Simulation summary

| Formula | Symmetry | System | Functional | σ (uniaxial, tension positive) [GPa] |
|---|---|---|---|---|
| Sn₃Ti₂S₇Se₃ | P3m1 | -0.75% uniaxial strain along [11-20] | rVV10 | -0.750 |
| alpha-germanium(IV) nitride | - | -2.4% uniaxial strain along [11-20] | GGA-PBEsol | -5.612 |